[r2SCAN] Ba₅La₃Te₈ [#166]: K0 = 40 GPa
[r2SCAN] Er5S7 [C2/m]: K0 = 87 GPa
[r2SCAN] TaPd₆Cd [#123]: K0 = 179 GPa
[r2SCAN+rVV10] Mo₂SeS₃ [#194]: K0 = 55 GPa
[r2SCAN] MgZn₃Te₄ [#121]: K0 = 46 GPa
[r2SCAN] Sr₃Nb₂O₇ [#139]: K0 = 158 GPa
[r2SCAN+rVV10] SbC₂N₂H₅F₆ [#14]: K0 = 19 GPa
[r2SCAN+rVV10] cubic Na₃SbSe₄: K0 = 24 GPa
[r2SCAN] NdCu₄Si₂ [#136]: K0 = 121 GPa
[r2SCAN+U+rVV10] MgCr₂F₁₂ [#2]: K0 = 26 GPa
[r2SCAN+rVV10] Cd₂TeS [#160]: K0 = 50 GPa
[LDA] Ta3Te2 [I4/mmm]: K0 = 71 GPa
[r2SCAN] Zr₅TaSi₄ [#83]: K0 = 150 GPa
[r2SCAN+rVV10] CrCd₁₆Sn₁₅As₂₄P₈ [#1]: K0 = 60 GPa
[r2SCAN] CaGeF6 [Fm-3m]: K0 = 66 GPa
[r2SCAN] Sr2ErTaO6 [P21/c]: K0 = 155 GPa
[r2SCAN] HfTiTa₂B₄ [#25]: K0 = 248 GPa
[r2SCAN] ZrCu₄Ag [#216]: K0 = 152 GPa
[r2SCAN] TiSi₂O₆ [#5]: K0 = 23 GPa
[r2SCAN] NpRu₂Zn [#123]: K0 = 174 GPa
[r2SCAN+rVV10] Mg₂Ge₃O₈ [#12]: K0 = 165 GPa
[r2SCAN] Zr₅Ge₂Sb₂ [#63]: K0 = 124 GPa
[r2SCAN] CuGaSeS [Cc]: K0 = 77 GPa
[r2SCAN] Nb₄InC₂ [#63]: K0 = 204 GPa